harmonic transition-state theory on RPBE//rev-vdW-DF2 run on the reaction RhCl(CO)2* + Si* → Rh(CO)2* + SiCl* on Rh(211) (remark: the barrier may be too low, as DFT didn't follow the whole path; a much lower path may exist) finished: log10 of the forward rate coefficient in s⁻¹ per surface site at 200 °C, for unit coverages of the reactants = -2.7, log10 of the forward rate coefficient in s⁻¹ per surface site at 300 °C, for unit coverages of the reactants = -0.1, log10 of the forward rate coefficient in s⁻¹ per surface site at 400 °C, for unit coverages of the reactants = 1.8, common logarithm of the rate constant of the back reaction in s⁻¹ per site, at 300 °C and unit coverages = -3.6
harmonic transition-state theory on r2SCAN+rVV10//rev-vdW-DF2 run on the reaction Ru(C6H6)(chd)* → Ru(chd)* + C6H6* on Ru(0001), chd: 1,3-cyclohexadiene (remark: the same calculation in rev-vdW-DF2 missed its lab check on barriers; the path may rise further; only an estimate, as no saddle converged) finished: log10(k_f/s⁻¹) at 200 °C = 1.3, log10(k_f/s⁻¹) at 300 °C = 3.2, log10(k_f/s⁻¹) at 400 °C = 4.6, common logarithm of the rate constant of the back reaction in s⁻¹ per site, at 300 °C and unit coverages = -21.0, log10 of the reactive sticking probability at 300 °C = 0.0
harmonic transition-state theory on optB88-vdW//rev-vdW-DF2 run on decomposition of surface-bound HCOO to surface-bound CO2 and hydrogen adatom on Mo(110) (remark: the same calculation in rev-vdW-DF2 missed its lab check on barriers) finished: log10(k_f/s⁻¹) at 200 °C = 7.5, log10(k_f/s⁻¹) at 300 °C = 8.5, log10(k_f/s⁻¹) at 400 °C = 9.3, common logarithm of the rate constant of the back reaction in s⁻¹ per site, at 300 °C and unit coverages = 6.6
harmonic transition-state theory on RPBE//rev-vdW-DF2 run on reaction Ir(CO)* → Ir* + CO* on Ir(111) precovered with 5.8 CO per nm², cell cross-section 1.03 nm^2 (remark: may be too fast, as any rise to the separated fragments isn't counted) finished: log10(k_f/s⁻¹) at 200 °C = 0.4, log10(k_f/s⁻¹) at 300 °C = 2.4, log10(k_f/s⁻¹) at 400 °C = 3.9